At the DFT-r2SCAN level, Bi-doped β-Ga2O3 (C2/m, 8.33% of Ga sites substituted, 3.2×10²¹ cm⁻³) (periodic array of neutral dopants, site beside 6 O, at the undoped r2SCAN lattice, no spin-orbit coupling) (remark: not checked against measurements) shows a calculated mean energy of the Bi s level in the gap (above the valence band edge) of 1.35 eV, a calculated bottom of the Bi s level in the gap (above the valence band edge) of 1.12 eV, a calculated top of the Bi s level in the gap (above the valence band edge) of 1.48 eV, a filling of the Bi s level in the gap of 100 % and a share on Bi of the Bi s level in the gap of 27 %.